[r2SCAN meta-GGA] Mg4NF5 (C2/m): elastic constant (C11) = 183 GPa, elastic constant (C12) = 52.2 GPa, elastic constant (C13) = 20.6 GPa, elastic constant (C22) = 211 GPa, elastic constant (C23) = 19.0 GPa, elastic constant (C33) = 117 GPa
[r2SCAN+rVV10] monoclinic titanium(IV) bromide: electrons per atom (filled shells, Ti 3d) = 2.6, band centre from the valence band top (filled shells, Ti 3d) = -1.74 eV, electrons per atom (filled shells, Br 4p) = 5.3, band centre from the valence band top (filled shells, Br 4p) = -1.34 eV
[r2SCAN shifted to the HSE06 gap] K2Mg[B6O7(OH)6]2·4H2O (#2): refractive index at long wavelengths = 1.50, electronic permittivity = 2.26, refractive index at 589 nm = 1.51, birefringence at long wavelengths = 0.060, birefringence at 589 nm = 0.062, Abbe number = 92
[r2SCAN+rVV10 shifted to the HSE06 gap] C34H30N4O12 (#2): refractive index at 589 nm (at 20° from a) = 1.60, refractive index at 589 nm (at 47° from c) = 2.03, refractive index at 589 nm (at 38° from b) = 2.37
[r2SCAN meta-GGA] Ga2VNb2 (#127): volume = 16.0 Å³ per atom
[r2SCAN meta-GGA] PtNi4La (#65): electrons per atom (filled shells, La 5d) = 2.4, band centre from the Fermi level (filled shells, La 5d) = -3.11 eV, electrons per atom (filled shells, La 4f) = 0.3, band centre from the Fermi level (filled shells, La 4f) = -2.02 eV, electrons per atom (filled shells, Ni 3d) = 8.8, band centre from the Fermi level (filled shells, Ni 3d) = -1.86 eV
[r2SCAN meta-GGA] Al2Pd4Ca3 (#12): resistivity times mean free path along worst axis = 31.9 ×10⁻¹⁶ Ω m²
[r2SCAN meta-GGA] Au8Cr (#139) (remark: metallic, and in good metals electrons carry most of the heat): bulk over shear modulus = 6.90, longitudinal sound speed = 3.19 km/s, transverse sound speed = 1.11 km/s, mean sound speed = 1.26 km/s, Debye temperature = 145 K, minimum lattice thermal conductivity = 0.45 W/(m K)